Calculated properties

Heusler Li2CaSn
functional: DFT (r2SCAN)
DOS at E_F: 0.021 per eV per atom

ZrTi3C2Sb2 (space group P3m1, No. 156)
functional: DFT (r2SCAN)
DOS at E_F: 0.64 per eV per atom

RhBiSb (space group P21/c)
functional: DFT (r2SCAN)
DOS at E_F: 0.095 per eV per atom

Rh2CrSn (space group I4/mmm, No. 139)
functional: DFT (r2SCAN)
DOS at E_F: 0.53 per eV per atom

Cu5Al2 (space group Cccm, No. 66)
functional: DFT (r2SCAN)
DOS at E_F: 0.30 per eV per atom

Ti2Se3 (space group P-31c, No. 163)
functional: DFT (r2SCAN)
DOS at E_F: 0.32 per eV per atom

TiTaC (space group P3m1, No. 156)
functional: DFT (r2SCAN)
DOS at E_F: 0.65 per eV per atom

Sr3Co2CmO8 (space group Cm, No. 8)
functional: r²SCAN+U
DOS at E_F: 0.056 per eV per atom

MgPd9Al2 (space group P4/mmm, No. 123)
functional: DFT (r2SCAN)
DOS at E_F: 0.83 per eV per atom

Sr2PdAuIn4 (space group Amm2)
functional: DFT (r2SCAN)
DOS at E_F: 0.38 per eV per atom

La2Ni3IrGe4 (space group P4mm, No. 99)
functional: DFT (r2SCAN)
DOS at E_F: 0.59 per eV per atom

CaYMgGa (space group F-43m)
functional: DFT (r2SCAN)
DOS at E_F: 0.40 per eV per atom

Ti2RuCu (space group P4/mmm)
functional: DFT (r2SCAN)
DOS at E_F: 0.97 per eV per atom

MgSc5Se8 (space group F-43m, No. 216)
functional: r²SCAN+rVV10
DOS at E_F: 0.41 per eV per atom

CaLa6Te8 (space group Fm-3m, No. 225)
functional: r²SCAN+rVV10
DOS at E_F: 0.34 per eV per atom

Zn4GaAl4 (space group I4/mmm, No. 139)
functional: DFT (r2SCAN)
DOS at E_F: 0.36 per eV per atom